Q: What does transition-state theory on HSE06-D3(BJ)//r2SCAN+rVV10 give for the reaction O-[C3H9Si]* + HfI4 → O-HfI3* + [C3H9Si]I at a full inhibitor layer of (dimethylamino)trimethylsilane (bound by SiMe3(NMe2) + H* → SiC3H9* + C2H7N; 2.5 per nm²) on OH-terminated amorphous HfO2 (6.7 OH nm⁻²) (lateral cell area 1.19 nm², under 10 Pa of gas) (remark: not checked against measurements; one patch of a glass that a learned potential made; with estimated vibrations)?
A: The log10 k_fwd (k_fwd in s⁻¹, adsorbed reactant) at 250 °C is -9.7.

Task: estimate the transition-state theory on optB88-vdW//r2SCAN+rVV10 result for the reaction Hf(NMe2)4 → Hf(NMe2)3* + NMe2* (Hf(NMe2)4 = tetrakis(dimethylamido)hafnium) at a full inhibitor layer of acetone (bound by acetone → C3H5O* + ½ H2; 4.7 per nm²) on bare W(110) (1.48 nm² cell, gas at 10 Pa) (remark: not checked against measurements; a structure isn't fully relaxed; from a constrained structure, not a true saddle; with estimated vibrations).
Answer: log10 k_fwd (k_fwd in s⁻¹, adsorbed reactant) at 250 °C -25.8

Q: What does transition-state theory on rev-vdW-DF2//r2SCAN+rVV10 give for the reaction [C5H7O2]* + RuCpEt(CO)2 → [C5H7O2]Ru(C5H5)Et(CO)* + CO (RuCpEt(CO)2 = dicarbonyl(cyclopentadienyl)(ethyl)ruthenium) at a full inhibitor layer of acetylacetone (enol) (bound by Hacac → C5H7O2* + ½ H2; 2.5 per nm²), less one molecule per cell, on bare Ru(0001) (1.57 nm² cell, gas at 10 Pa) (remark: not checked against measurements; from a constrained structure, not a true saddle; with estimated vibrations)?
A: The log10 k_fwd (k_fwd in s⁻¹, adsorbed reactant) at 250 °C is -0.5.

Task: estimate the transition-state theory on HSE06-D3(BJ)//r2SCAN+rVV10 result for the reaction O-H* + HfCl4 → O-HfCl3* + HCl at a full inhibitor layer of octylphosphonic acid (bound by OctPO3H2 + OH* → PC8H18O3* + H2O; 4.1 per nm²), less one molecule per cell, on OH-terminated amorphous SiO2 (4.1 OH nm⁻²) (lateral cell area 1.45 nm², under 10 Pa of gas) (remark: not checked against measurements; from a constrained structure, not a true saddle; one patch of a glass that a learned potential made; the reference layer relaxed to a lower form; the slab has a lower form; the top may be a constrained point on the way into the layer; with estimated vibrations).
Answer: log10 k_fwd (k_fwd in s⁻¹, adsorbed reactant) at 250 °C 8.3

Task: estimate the transition-state theory on rev-vdW-DF2//r2SCAN+rVV10 result for the reaction O-H* + MoCl5 → O-MoCl4* + HCl at a full inhibitor layer of benzoic acid (bound by PhCOOH + OH* → C7H5O2* + H2O; 4.5 per nm²) on OH-terminated amorphous Al2O3 (7.2 OH nm⁻²) (lateral cell area 1.11 nm², under 10 Pa of gas) (remark: not checked against measurements; from a constrained structure, not a true saddle; one patch of a glass that a learned potential made; the slab has a lower form; with estimated vibrations).
Answer: log10 k_fwd (k_fwd in s⁻¹, adsorbed reactant) at 400 °C -25.6

Q: What does transition-state theory on rev-vdW-DF2//r2SCAN+rVV10 give for the reaction [C8H20NSi]* + Ru(EtCp)2 → EtCp* + [C8H20NSi]Ru(EtCp)* (Ru(EtCp)2 = bis(ethylcyclopentadienyl)ruthenium) at a full inhibitor layer of butyl(dimethylamino)dimethylsilane (bound by SiMe2(nBu)(NMe2) → SiC8H20N* + ½ H2; 1.3 per nm²) on bare (111) face of copper (lateral cell area 1.48 nm², under 10 Pa of gas) (remark: not checked against measurements; an unconfirmed saddle; with estimated vibrations)?
A: The log10 k_fwd (k_fwd in s⁻¹, adsorbed reactant) at 250 °C is -11.4.

Q: What does transition-state theory on optB88-vdW//r2SCAN+rVV10 give for the reaction Ru(cymene)(chd) → Ru(chd)* + cymene* (Ru(cymene)(chd) = (1,3-cyclohexadiene)(p-cymene)ruthenium) at a full inhibitor layer of butanethiol (bound by BuSH → C4H9S* + ½ H2; 5.6 per nm²), less one molecule per cell, on clean TiN(100) (lateral cell area 1.78 nm², under 10 Pa of gas) (remark: not checked against measurements; a surface atom is drawn up, over an unknown barrier; from a constrained structure, not a true saddle; its electronic state is in doubt; the reference layer relaxed to a lower form; with estimated vibrations)?
A: The log10 k_fwd (k_fwd in s⁻¹, adsorbed reactant) at 250 °C is -53.5.